{"formula": "Li3NiB2O6", "sg": "P-1", "xc": "r²SCAN+U", "splitting between the top valence band and the next same-spin band [eV]": 0.00}
{"formula": "Li2Ba2PuO6", "sg": "R-3m", "xc": "r²SCAN", "splitting between the top valence band and the next same-spin band [eV]": 0.95}